DFT results

Calculations on C12H16Br2CuN8 in C2/c with r²SCAN+rVV10 shifted to the HSE06 gap yield a n (λ = 589 nm, E at 4° to c) of 1.71, an index of refraction along b at a wavelength of 589 nm of 1.74 and a refractive index (589 nm, nearly ⊥ bc plane) of 1.78.

Calculations on Ta2VMn3 in P4/mmm with r²SCAN yield a real part of the dielectric constant at a wavelength of 633 nm of 12 and an imaginary part of the dielectric constant at a wavelength of 633 nm of 45.

With r²SCAN, we obtain for cubic Pa<sub>2</sub>Ru<sub>6</sub>P in Fm-3m an occupation n_3p per P atom of 3.1 and a normalized first moment of the occupied P 3p projected density of states about E<sub>F</sub> of -5.98 eV.

Calculations on monoclinic C<sub>10</sub>H<sub>4</sub>Cl<sub>6</sub>N<sub>2</sub> in C2/c with r²SCAN+rVV10 yield a distance between the nearest carbon and hydrogen atoms of 1.08 angstrom, a distance between the nearest carbon and nitrogen atoms of 1.31 angstrom, a C–C nearest-neighbor distance of 1.37 angstrom and a distance between the nearest carbon and chlorine atoms of 1.78 angstrom.